Crystal  Case  Theory  Remark  Change in electron barrier height, ΔΦB,n (positive = higher EWF) [eV]
F on O's site in a stack of monoclinic HfO2(010) between TiN(001) electrodes with 7.5 more O per nm²  1.6 Å from the electrode's outer plane at interface 1, at a site bonded to 1 Hf + 1 Ti, 9.4×10¹³ per cm²  DFT-r2SCAN  one site in one model; only its sign was checked against measurements  -0.08